First-principles data

crystal & symmetry & case & measured & method & result \\
\hline
wurtzite-derived magnesium germanium nitride & - & - & - & PBE & mean atomic volume 12 Å³ per atom \\
In5GaP3As3 & Cm & - & - & PET-MAD-S 1.6 (machine-learned potential) & mean atomic volume 26 Å³ per atom \\
barium zirconium titanium oxide Ba$_2$ZrTiO$_6$ & Fm$\bar{3}$m & under 10 GPa pressure & - & PBE & a 8.088 angstrom; D$_{calc}$ 6.399 g/cm3; mean nearest-neighbour distance 2.155 angstrom; shortest Ti–X distance (X in the first shell) 1.964 angstrom; longest Ti bond length in the first coordination shell 1.964 angstrom; ΔV/V -5.484 % \\
Ni$_3$Al (trinickel aluminide) & Fm$\bar{3}$m & under 12 GPa pressure & Ni3Al (Pm-3m) at ambient pressure: density = 7.3 g/cm³ & PBEsol & a 5.499 angstrom; D$_{calc}$ 8.112 g/cm3; mean nearest-neighbour distance 2.381 angstrom \\
GeNiRuSi & Pm & - & - & PBEsol & D$_{calc}$ 8.193 g/cm3; mean nearest-neighbour distance 2.353 angstrom; a 5.630 angstrom; lattice parameter b 3.066 angstrom; length of lattice vector c 6.116 angstrom; lattice parameter β (conventional cell) 90.07 ° \\
Ge3SSeTe & P3m1, trigonal & -1.5% biaxial strain in the (11-20) plane & - & PBE & mean atomic volume 24 Å³ per atom \\
NiAl2 & P-3m1 & - & - & PET-OMat-S (machine-learned potential) & frequency of the lowest Γ-point optical mode (negative values denote imaginary frequencies) 158.7 1/cm \\
InB2N2P & Imm2 & - & - & PET-OMAD-S (machine-learned potential) & formation energy per atom -0.5 eV per atom \\